Simulation summary

crystal & symmetry & case & functional & remark & result \\
\hline
BaMg6Al2 & P4/mmm & Cd(Mg) defect (12-fold site), 1/48 substitution & HSE & - & substitution energy E_sub -0.4 eV \\
MgIn2Se4 & I-42m & (101) surface, 10.3 Å film & HSE & - & CBM depth below vacuum 4.5 eV \\
perovskite YGaO3 & Pnma & Hf(Y) defect, 1/8 substitution & HSE & - & calculated maximum bandgap in the neighbourhood of the Fermi energy 5.335 eV; calculated occupied-unoccupied gap 0.000 eV \\
TiVAl2 & I4/mmm & (100) surface, thickness t = 9.6 Å & HSE & doubtful: it includes the strain energy of another functional's geometry & surface energy 2.0 J/m^2 \\
CaCo5 & P6/mmm & Ta(Ca) defect, 1/6 substitution & GGA-PBEsol & - & substitution energy E_sub -0.4 eV \\
NbPdSi & Pnma & (010) surface, thickness t = 7.5 Å & r²SCAN+D3(BJ)-ATM & - & electronic density of states near the Fermi level (within about 0.2 eV) 0.707 states/eV per atom \\
AgIn2Te3I & P1 & neutral In vacancy (next to 4 Te), 28-atom cell, from the pure elements & HSE & doubtful: it includes the strain energy of another functional's geometry & energy of formation 3.4 eV \\
CaAg3Ga2 & P6/mmm & Ga(Ag)^0 defect, pure-element reservoirs, 36-atom supercell & optB88-vdW & doubtful: it includes the strain energy of another functional's geometry & energy of formation -0.1 eV \\
GaGeO3 & P-31m & - & GGA-PBEsol & - & modulus of rigidity (Hill average) 57.29 GPa; VRH-averaged elastic modulus E 149.3 GPa; second-order elastic constant C11 263.8 GPa; second-order elastic constant C12 93.40 GPa \\
Sc5Sn3 & P63/mcm & Bi(Sn) defect, 1/12 substitution & r²SCAN & - & unit cell dimension a 8.440 Å; c-axis length 6.092 Å; mean dopant–neighbour distance over the 11 closest atoms 3.186 Å; volumetric strain based on volume per atom 0.299 % \\
Y2PtAl6Ge4 & R-3m & Ge(Al)^0 defect (next to 3 Ge and 1 Pt), pure-element reservoirs, 52-atom supercell & r²SCAN+SOC & doubtful: it includes the strain energy of another functional's geometry & energy of formation 1.4 eV \\
CuS & F-43m & - & PBEsol+D3(BJ) & - & electronic density of states near the Fermi level (within about 0.4 eV) 0.716 states/eV per atom \\
LaRuFeSi2 & I-4m2 & (100) surface, thickness t = 4.1 Å & GGA-PBEsol & - & E_vac − EF 4.1 eV \\
TiCoAl4 & - & (010) surface slab, slab thickness of about 10 Å, indexed in the ordered cell, Al atoms nearest the surface replaced with Pt & r²SCAN-L & - & electronic density of states near the Fermi level (within about 0.2 eV) 0.719 states/eV per atom \\
Ru3Co3Ni2Al4 & P2/m & - & HSE & doubtful: it includes the strain energy of another functional's geometry & ΔHf -0.4 eV per atom \\
InPS2Se2 & P1 & - & r²SCAN & - & unit cell dimension a 5.818 Å; cell length b 5.999 Å; c-axis length 6.233 Å \\
LiLa2FeO6 & R-3 & F(O) defect, 1/24 substitution & HSE & not the ground state & calculated occupied-unoccupied gap 1.818 eV; total magnetic moment per cell 11 μ_B; max. atomic spin moment ms 2.746 μ_B \\
La3BiO7 & Cmcm & Ba(La) defect (7-fold site), 1/12 substitution & HSEsol & - & calculated maximum bandgap in the neighbourhood of the Fermi energy 1.705 eV; calculated occupied-unoccupied gap 1.705 eV; total magnetic moment per cell 1 μ_B; max. atomic spin moment ms 0.848 μ_B \\
ordered Al2Te0.5S1.5Se & Cm & - & GGA-PBEsol & - & longitudinal sound speed in the polycrystalline material 3.986 km/s; transverse wave speed cT in a polycrystalline solid 2.303 km/s; elastic Debye temperature θD 256.4 K \\
Mn2ZrGe2 & I4/mmm & (100) surface, thickness t = 7.5 Å & r²SCAN & - & surface energy 1.7 J/m^2 \\
BaMgS2O8 & R-3 & - & DFT-LDA & doubtful: it includes the strain energy of another functional's geometry & ΔHf -2.5 eV per atom \\
MgZrRh & P4/nmm & (100) surface, 6.5 Å film & DFT-LDA & - & E_vac − EF 2.9 eV \\
ordered Mg0.4Cd0.6Se0.4Te0.6 & Cm & (010) surface, thickness t = 6.7 Å & r²SCAN & - & surface energy 0.4 J/m^2 \\
Y5ZrN6 & C2/m & (010) surface, 15.3 Å film & r²SCAN+SOC & - & electronic density of states near the Fermi level (within about 0.2 eV) 0.229 states/eV per atom \\
Gd2SiO5 & P21/c & Ga substituting for Si, 1 in 4 & r²SCAN & - & total magnetic moment per cell 55 μ_B; max. atomic spin moment ms 6.939 μ_B \\
ScAgSn & P-6m2 & (11-20) surface, thickness t = 11.7 Å & GGA-PBEsol & - & surface energy 1.2 J/m^2 \\
ZrTi2WC4 & C2/m & - & r²SCAN & - & elastic Debye temperature θD 747.5 K \\
MoRhP & Pnma & neutral P-on-Rh antisite, 24-atom cell, from the pure elements & PET-MAD-S 1.6 (machine-learned potential) & - & energy of formation 2.8 eV \\
WPdNi6 & P4/mmm & - & HSE & - & electronic density of states near the Fermi level (within about 0.4 eV) 0.382 states/eV per atom \\
Sr2CuO2Cl2 & I4/mmm & S substituting for Cl, 1 in 10 & r²SCAN+SOC & - & electronic density of states near the Fermi level (within about 0.4 eV) 0.155 states/eV per atom \\
MnRuCoSi & F-43m & - & MACE-MPA-0 (machine-learned potential) & - & bulk modulus K 211 GPa \\
Zr3IrRh2Zn3 & P-62m & - & GGA-PBEsol & - & ΔHf -0.6 eV per atom \\